Computed values

With r2SCAN+rVV10, we obtain for Bi2BaSe4 (space group R-3m) a formation energy from the elements of -0.94 eV atom⁻¹. Calculations on Ca2In2AlAs3Te (space group P63mc) with r2SCAN+rVV10 yield a formation energy from the elements of -0.94 eV atom⁻¹. With r2SCAN meta-GGA, we obtain for MgCa3Si4O12 (space group Ia-3) an incompressibility of 169 GPa. With r2SCAN meta-GGA, we obtain for Ga5Ho3 (130) (space group Cmcm) a work function of 3.72 eV.